First-principles data

Calculations on Fe6Ni8AlGa (Cmmm) with MACE-MPA-0 (machine-learned potential) yield a GH of 80.64 GPa, a Young's modulus (Voigt–Reuss–Hill average) of 209.5 GPa, a highest Gamma-point phonon wavenumber of the calculated cell of 337.2 cm-1, a mixing energy relative to Fe3Ni4Ga and Fe3Ni4Al in the I4/mmm structure of 0.988 meV per atom, a ν_VRH of 0.299 and a vL (polycrystal) of 5.927 km s⁻¹.

Calculations on Hf4Nb3WC6 (P1) with PET-OMAD-S (machine-learned potential) yield a GH of 149.2 GPa, a Young's modulus (Voigt–Reuss–Hill average) of 363.3 GPa, a highest Gamma-point phonon wavenumber of the calculated cell of 682.9 cm-1, a mixing energy relative to Hf2W2C3 and Hf2Nb2C3 in the C2/m structure of -5.150 meV per atom, a ν_VRH of 0.217 and a vL (polycrystal) of 6.012 km s⁻¹.

With PBEsol, we obtain for RbNaCuP (P21/m) a GH of 10.88 GPa, a Young's modulus (Voigt–Reuss–Hill average) of 27.40 GPa, a ν_VRH of 0.260, a vL (polycrystal) of 3.168 km s⁻¹, a polycrystalline shear wave velocity of 1.804 km s⁻¹ and a ΘD (elastic) of 203.6 K.

With r2SCAN+rVV10, we obtain for MnPtSe2S2 (P2/m) (remark: not the ground state) a GH of 24.79 GPa, a Young's modulus (Voigt–Reuss–Hill average) of 61.98 GPa, a maximum atom-resolved spin moment of 3.287 Bohr magnetons and a ν_VRH of 0.250.

Calculations on KCrOsO6 (P312) with MACE-MPA-0 (machine-learned potential) (remark: not the ground state) yield a GH of 18.70 GPa, a Young's modulus (Voigt–Reuss–Hill average) of 49.46 GPa, a C11 of 132.4 GPa, a C12 of 72.13 GPa, a C13 of 18.76 GPa and a C33 of 38.39 GPa.

Calculations on GaSi2P (I-42d) with PET-OMat-S+D3(BJ) (machine-learned potential) yield a GH of 54.53 GPa, a Young's modulus (Voigt–Reuss–Hill average) of 134.7 GPa, a C11 of 139.1 GPa, a C12 of 59.89 GPa, a C13 of 58.04 GPa and a C33 of 131.9 GPa.

With PBEsol, we obtain for Fr3K2AgSbP (R3m) a GH of 7.77 GPa, a Young's modulus (Voigt–Reuss–Hill average) of 20.27 GPa, a highest Gamma-point phonon wavenumber of the calculated cell of 284.3 cm-1, a mixing energy relative to Fr3K2AgSb2 and Fr3K2AgP2 in the R-3m structure of 0.687 meV per atom, a ν_VRH of 0.304 and a vL (polycrystal) of 2.242 km s⁻¹.

With PET-OMat-S (machine-learned potential), we obtain for Ta6W5Co (Immm) a GH of 81.61 GPa, a Young's modulus (Voigt–Reuss–Hill average) of 219.0 GPa, a highest Gamma-point phonon wavenumber of the calculated cell of 196.0 cm-1, a ν_VRH of 0.342, a vL (polycrystal) of 4.452 km s⁻¹ and a polycrystalline shear wave velocity of 2.184 km s⁻¹.

Calculations on Y2S2Se (Immm) with SevenNet-l3i5 (machine-learned potential) yield a GH of 23.66 GPa, a Young's modulus (Voigt–Reuss–Hill average) of 61.16 GPa, a ν_VRH of 0.293, a vL (polycrystal) of 4.604 km s⁻¹, a polycrystalline shear wave velocity of 2.493 km s⁻¹ and a ΘD (elastic) of 272.8 K.

Calculations on GdY3Sc4O12 (Pm) with PBEsol yield a GH of 85.82 GPa, a Young's modulus (Voigt–Reuss–Hill average) of 221.5 GPa, a highest Gamma-point phonon wavenumber of the calculated cell of 657.1 cm-1, a maximum atom-resolved spin moment of 6.847 Bohr magnetons, a mixing energy relative to GdScO3 and YScO3 in the Pnma structure of 0.335 meV per atom and a ν_VRH of 0.290.

Calculations on TiWCo4Ru2Al4 (Pmm2) with PET-OMat-S (machine-learned potential) yield a GH of 85.22 GPa, a Young's modulus (Voigt–Reuss–Hill average) of 222.9 GPa, a highest Gamma-point phonon wavenumber of the calculated cell of 371.0 cm-1, a mixing energy relative to TiWRu6Al4 and TiWCo6Al4 in the Pmmm structure of -5.586 meV per atom, a ν_VRH of 0.308 and a vL (polycrystal) of 6.069 km s⁻¹.

With PET-OMat-S (machine-learned potential), we obtain for AgHg2GaSe4 (Ama2) a GH of 15.64 GPa, a Young's modulus (Voigt–Reuss–Hill average) of 42.01 GPa, a highest Gamma-point phonon wavenumber of the calculated cell of 236.9 cm-1, a ν_VRH of 0.344, a vL (polycrystal) of 3.157 km s⁻¹ and a polycrystalline shear wave velocity of 1.542 km s⁻¹.

With r2SCAN, we obtain for AgGa2AsSe2 (F222) a GH of 23.87 GPa, a Young's modulus (Voigt–Reuss–Hill average) of 63.56 GPa, a ν_VRH of 0.331, a vL (polycrystal) of 4.161 km s⁻¹, a polycrystalline shear wave velocity of 2.090 km s⁻¹ and a ΘD (elastic) of 240.9 K.

Calculations on FeIrGa (P-62m) with PET-OMat-S (machine-learned potential) yield a GH of 51.62 GPa, a Young's modulus (Voigt–Reuss–Hill average) of 139.8 GPa, a C11 of 259.1 GPa, a C12 of 164.4 GPa, a C13 of 89.74 GPa and a C33 of 247.9 GPa.

Calculations on Bi2O2Se (C2/c) with SevenNet-l3i5+D3(BJ) (machine-learned potential) yield a GH of 20.99 GPa, a Young's modulus (Voigt–Reuss–Hill average) of 57.31 GPa, a ν_VRH of 0.365, a vL (polycrystal) of 3.265 km s⁻¹, a polycrystalline shear wave velocity of 1.506 km s⁻¹ and a ΘD (elastic) of 189.4 K. As measured, Bi2O2Se (I4/mmm) has a Young's modulus of 59.9 GPa, a Poisson's ratio of 0.36, a longitudinal speed of sound of 3541 m/s and a transverse speed of sound of 1637 m/s.

Calculations on AgHg2AlTe4 (I-42m) with PET-MAD-S 1.6+D3(BJ) (machine-learned potential) yield a GH of 12.82 GPa, a Young's modulus (Voigt–Reuss–Hill average) of 35.12 GPa, a C11 of 55.34 GPa, a C12 of 41.26 GPa, a C13 of 40.02 GPa and a C33 of 52.45 GPa.

Calculations on Ga4Al2As5P (C222) with GFN1-xTB (tight binding) yield a GH of 30.53 GPa, a Young's modulus (Voigt–Reuss–Hill average) of 78.54 GPa, a highest Gamma-point phonon wavenumber of the calculated cell of 344.6 cm-1, a mixing energy relative to Ga2AlP3 and Ga2AlAs3 in the I-4m2 structure of -12.29 meV per atom, a ν_VRH of 0.286 and a hardness (Vickers, empirical estimate) of 4.610 GPa.

With PBEsol, we obtain for Hg3STe2 (Cmc21) a GH of 14.03 GPa, a Young's modulus (Voigt–Reuss–Hill average) of 38.24 GPa, a ν_VRH of 0.363, a vL (polycrystal) of 2.874 km s⁻¹, a polycrystalline shear wave velocity of 1.332 km s⁻¹ and a ΘD (elastic) of 142.0 K.

With Stillinger-Weber (force field), we obtain for Cd2Zn4STe4Se (Cm) a GH of 26.37 GPa, a Young's modulus (Voigt–Reuss–Hill average) of 68.97 GPa, a highest Gamma-point phonon wavenumber of the calculated cell of 397.8 cm-1, a mixing energy relative to Cd2Zn4STe5 and Cd2Zn4SSe5 in the Cm structure of 16.57 meV per atom, a ν_VRH of 0.308 and a vL (polycrystal) of 4.138 km s⁻¹.

Calculations on RbMgSbBr6 (P312) with PET-OMat-S (machine-learned potential) yield a GH of 4.70 GPa, a Young's modulus (Voigt–Reuss–Hill average) of 12.44 GPa, a C11 of 24.77 GPa, a C12 of 13.06 GPa, a C13 of 7.75 GPa and a C33 of 11.04 GPa.

With PET-MAD-S 1.6 (machine-learned potential), we obtain for TiTa8 (I4/mmm) a GH of 28.64 GPa, a Young's modulus (Voigt–Reuss–Hill average) of 80.13 GPa, a C11 of 150.5 GPa, a C12 of 122.9 GPa, a C13 of 121.7 GPa and a C33 of 155.2 GPa.

Calculations on FeRhCoGa (F-43m) with SevenNet-0 (machine-learned potential) yield a GH of 25.49 GPa, a Young's modulus (Voigt–Reuss–Hill average) of 73.35 GPa, a C11 of 207.8 GPa, a C12 of 197.3 GPa, a C44 of 62.11 GPa and a ν_VRH of 0.439.

With PET-OMat-S+D3(BJ) (machine-learned potential), we obtain for InGa3Se3S (Pm) a GH of 17.70 GPa, a Young's modulus (Voigt–Reuss–Hill average) of 44.43 GPa and a ν_VRH of 0.255.

Calculations on Ni7PtSn8 (P-3m1) with PET-OMat-S (machine-learned potential) yield a GH of 35.64 GPa, a Young's modulus (Voigt–Reuss–Hill average) of 96.79 GPa, a highest Gamma-point phonon wavenumber of the calculated cell of 258.3 cm-1, a mixing energy relative to PtSn and NiSn in the P63/mmc structure of 3.534 meV per atom, a ν_VRH of 0.358 and a vL (polycrystal) of 4.226 km s⁻¹.